First-principles data

At the PBE+rVV10L level, HfLaNaO<sub>6</sub>Zr [I-4] (remark: doubtful: it includes the strain energy of another functional's geometry) shows an energy relative to the composition-weighted average of NaLaZr<sub>2</sub>O<sub>6</sub> and NaLaHf<sub>2</sub>O<sub>6</sub> in their I-42m forms of 0.244 meV/atom.